{"formula": "cubic Dy₂O₃", "case": "Na substitutional on Dy (NaDy), on the 8a site with 6 O neighbours at a mean 2.28 Å", "xc": "r²SCAN", "N_unpaired (excluding 4f, q = 0)": 0.0, "N_unpaired (excluding 4f, q = -1)": 1, "N_unpaired (excluding 4f, q = -2)": 0.0}